LiHf27Zr26N54 (P-1)
functional: DFT (r2SCAN)
average volume per atom: 11.8 Å³ per atom

rhombohedral Np3Ni8Zn (#160)
functional: DFT (r2SCAN)
average volume per atom: 14.2 Å³ per atom

MnP-type molybdenum monoarsenide
functional: DFT-PBEsol
average volume per atom: 15.9 Å³ per atom

orthorhombic FeNiSi (#62)
functional: DFT (r2SCAN)
average volume per atom: 11.4 Å³ per atom

cubic FeZn7 (#200)
functional: DFT (r2SCAN)
average volume per atom: 14.3 Å³ per atom

orthorhombic HoNiIr (#74)
functional: DFT (r2SCAN)
average volume per atom: 16.1 Å³ per atom

rhombohedral LiSbS2 (#148)
functional: r2SCAN+rVV10
average volume per atom: 21.5 Å³ per atom

cubic Co24Ni5 (#217)
functional: DFT (r2SCAN)
average volume per atom: 10.9 Å³ per atom

triclinic Tl2GeSe3 (#2)
functional: r2SCAN+rVV10
average volume per atom: 29.0 Å³ per atom

orthorhombic LuCrB4 (#65), without spin polarization
functional: r2SCAN+rVV10
average volume per atom: 9.2 Å³ per atom

monoclinic Ta2PdSe6 (#12)
functional: r2SCAN+rVV10
average volume per atom: 22.3 Å³ per atom

orthorhombic In2HfO5 (#62)
functional: PBE0
average volume per atom: 12.8 Å³ per atom